crystal	space group	theory	formation energy from the elements [eV atom⁻¹]
Ca3SO6	R-3, No. 148	WC	-2.51